DFT results

1. amorphous In-Ga-Zn-O (In:Ga:Zn = 1:1:4), O atom (bonded to 1 Ga and 3 Zn; 2.81 Å from the defect) at interstitial H (charge -1; as a hydroxyl; nearest metals Ga at 2.4 Å, Zn at 2.5 Å, Zn at 2.6 Å, Ga at 2.8 Å and Ga at 3.0 Å): r2SCAN (remark: not checked against measurements; a learned potential made the glass; it may ionize in a larger cell; metals trap two of the electrons, and in HSE06 such forms are almost never as stable as charge +1; without the cell's charged background, about 0.2 eV higher per unit of positive charge; with the core hole its sign may differ) O 1s binding energy shift in the initial-state approximation, relative to the O mean in the pristine film 0.05 eV, initial-state O 1s core-level binding energy shift relative to the same atom in the defect-free structure -0.15 eV
2. electron-attachment-induced cleavage of vapor-phase ZrF2Cl into neutral ZrF2 and the atomic chlorine anion: CCSD(T)//ωB97X-D3(BJ) (remark: not checked against measurements; a ground state's spin is unsure) 0 K thermochemical threshold energy 1.87 eV